r2SCANh gives Ga₂PbBr₆ (R3, rhombohedral) (biaxial ε∥ = -1.5%, (0001) plane) a calculated bandgap of 3.56 eV.
PBEsol+SOC gives CaS₂ (I4/mcm, tetragonal) (in the unit cell of BaS₂) a calculated bandgap of 1.03 eV.
DD-RSH-CAM predicts that La₆BiAsO₁₂ (R3̄, rhombohedral) has a calculated bandgap of 4.09 eV.
r2SCANh gives ilmenite-type ZnSiO₃ (-0.75% uniaxial strain parallel to [11̄00]) a calculated bandgap of 5.70 eV.